Calculated properties

At the DFT (LDA) level, HfZrCN in P3m1, No. 156 (1/1 superlattice) shows a volume per atom of 11.8 Å3/atom.

At the SCAN level, an ultrathin sheet of ordered In₀.₅Ga₀.₅Te (two monolayers in the same orientation, tellurium above tellurium) (remark: doubtful) shows a conduction band minimum below the vacuum level of 4.21 eV.